Within AM05, LaMgNi2Ga2 (P-3m1) (at 6 GPa) is found to have a cell volume per atom of 17 A^3/atom.
Within TM, SnTaBa2O6 (P4/mmm) (uniaxial strain ε = +0.75% along [110]) is found to have an average DOS within approximately ±0.2 eV of the Fermi level of 0.108 states/eV per atom, a strain energy Es of 0.444 meV/atom and a σ (uniaxial, tension positive) of 1.543 GPa.